DFT results

| Compound | Symmetry | System | Method | Remark | Fermi contact hyperfine parameter a of ¹¹⁵In [MHz] | Axial component of the ¹¹⁵In hyperfine tensor, (A∥ − a_iso)/2 [MHz] |
|---|---|---|---|---|---|---|
| bixbyite In2O3 | Ia-3 | P on O's site, charge +2, spin 1/2, about C1 symmetry, nucleus: In with 6 O at 2.10 to 2.26 Å, 3.26 Å from the atom with the most spin | PBEsol on HSE06 geometries | this charge is never the stable one; the isotropic part lacks core polarization | 58.5 | 3.94 |